Computed values

InGaZnO₄ in the amorphous phase, O atom (neighbours Zn at 1.97 Å (which has 4 O), Zn at 2.04 Å (3 O), Zn at 2.07 Å (4 O), In at 2.13 Å (5 O); 2.78 Å from the defect) at an O vacancy (charge 0; the missing O was bonded to 1 Ga and 2 Zn; nearest metals Zn at 1.6 Å, Ga at 1.7 Å, Zn at 1.8 Å, Zn at 2.7 Å and Zn at 3.3 Å) by HSE06 ΔSCF on r²SCAN geometries (remark: not checked against measurements; a learned potential made the glass) → core-level O 1s binding-energy shift (relative to its element's mean in the defect-free film) 0.38 eV
silanol-terminated SiO₂ (α-cristobalite, (101) face) with 4.9 single ≡Si–OH sites per nm², O atom (in Cl3H2Hf2O3; bonded to H and Hf; accepting an H bond from O) of the adsorbed product of the step Hf-O-H* + HfCl4 → Hf-O-HfCl3* + HCl (earlier: HfCl4 binds at O-H and loses Cl as HCl, then H2O replaces the grafted group's Cl with OH, releasing HCl (three times)), at a coverage of 0.61/nm² by r²SCAN ΔSCF on r²SCAN+rVV10 geometries (remark: not checked against measurements; the product may have lower forms) → core-level O 1s binding-energy shift (relative to O bonded to 2 H in gaseous H2O) -1.73 eV, initial-state part of the O 1s shift (relative to O bonded to 2 H in gaseous H2O) 0.84 eV, final-state (screening) part of the O 1s shift (relative to O bonded to 2 H in gaseous H2O) -2.57 eV